formula & space group & theory & result \\
\hline
xenotime-type lutetium arsenate & - & HSE06 & calculated least direct gap 6.03 eV; density 6.86 g/cm³ \\
PtGeTe & P2$_{1}$3 & r2SCAN+D4 & formation energy -0.49 eV per atom \\
perovskite NiLiH$_{3}$ & - & r²SCAN & formation energy -0.29 eV per atom \\
TlLi$_{7}$Se$_{2}$ & I4/mmm & GGA-PBE & formation energy -0.83 eV per atom \\